Computed values

With r2SCAN, we obtain for Al substituting for Ni at the coincidence interface of Si-terminated NiSi2(111) with O-terminated α-quartz SiO2(0001) (one solute atom per 0.88 nm², matched at 7:4 surface cells, rotated by 19.1°, SiO2 strained by 2.4% and 2.4%) (remark: not checked against measurements; an idealized interface, with no sites tried inside the SiO2; the partner has distorted) an energy change on moving the solute from a substitutional site in bulk NiSi2 to the most stable segregation site of -1.64 eV.
Calculations on C1 (CaF2-type) NiSi2 with Mn substituted on Ni sites at the Σ11 (113)[1-10] symmetric tilt grain boundary (one solute atom per 0.72 nm²) with r2SCAN (remark: not checked against measurements) yield an energy change on moving the solute from a substitutional site in bulk NiSi2 to the most stable segregation site of 0.63 eV.
Calculations on As on a Si site at the Si-terminated NiSi2(111)/Ti-terminated TiN(111) coincidence interface (one solute atom per 0.88 nm², matched at 7:12 surface cells, rotated by 10.9°, TiN strained by -2.8% and -2.8%) with r2SCAN (remark: not checked against measurements; an idealized interface, with no sites tried inside the TiN) yield an energy change on moving the solute from a substitutional site in bulk NiSi2 to the most stable segregation site of -0.75 eV.